Calculated properties

Compound  Space group  System  Method  Remark  Result
Al₃GaP₄  No. 215  Li_Ga center, chemically ordered alloy  r2SCAN with HSE06 band edges  a further charge may be stable  maximum stable charge state 4 e; minimum stable charge q_min -2 e
Al₃InP₄  No. 215  H_P center, chemically ordered alloy  DD-RSH-CAM  -  maximum stable charge state 2 e